Hf$_{3}$Si$_{3}$N$_{8}$ [No. 146] | DFT-PBE | unit cell dimension a: 9.249 Å | c lattice constant: 6.713 Å
Mg$_{2}$OsH$_{6}$(111) slab [No. 225], 3.8 Å film | HSE06@PBE | ionization potential: 6.10 eV
In$_{2}$PSb(11-20) slab [No. 160], 4.4 Å film | DFT-PBEsol | ionization potential: 5.09 eV
ScInGa2O6 [Cm] | DFT-PBEsol (remark: doubtful: it includes the strain energy of another functional's geometry) | formation energy per atom: -2.23 eV/atom
thorium hexaboride [No. 221], point defect Hf$_{Th}$, 1 in 4 | DFT-r2SCAN | density of electronic states g(E) within roughly 0.4 eV on either side of the Fermi level: 0.230 states/eV per atom
Sn4GeSeTe4 [R3m] | LDA (VWN) | computed gap between the highest occupied and lowest unoccupied levels: 0.175 eV
Th2S3-type dititanium trioxide(100) slab [No. 62], 3.9 Å film | DFT-PBEsol | computed band gap: 0.38 eV; vs experiment: bulk Ti2O3 (phase not stated): band gap 0.2 eV (semiconducting phase below 390 K)
GaAl2PAs2 [Cm] | DFT-r2SCAN | unit cell dimension a: 13.14 Å | lattice parameter b: 3.967 Å | c lattice constant: 5.601 Å